Calculated properties

- Mg3PdGa2Al3 (space group P31m), neutral Ga vacancy, 27-atom cell, from the pure elements: PBEsol energy of formation 1.31 eV
- Y3CuO (space group Cmcm), neutral O vacancy, 30-atom cell, from the pure elements: r2SCAN+rVV10 energy of formation 6.69 eV
- BaCu2GaSe4 (space group I-42m), neutral Ga-on-Cu antisite, 32-atom cell, from the pure elements: SevenNet-l3i5 (machine-learned potential) energy of formation -0.90 eV
- trigonal LiGeBiTe$_{3}$ (space group P3m1), neutral Te-on-Bi antisite ($\mathrm{Te_{Bi}}$), supercell size: 24 atoms, reference: pure elements: AM05 (remark: doubtful: it includes the strain energy of another functional's geometry) energy of formation 1.33 eV